| Compound | System | Functional | Remark | Maximum zone-center phonon frequency (no LO-TO splitting) [cm-1] |
|---|---|---|---|---|
| SnPtSe₄ | freestanding sheet, +1% equibiaxial in-plane strain | DFT (PBEsol) | without LO-TO splitting | 234 |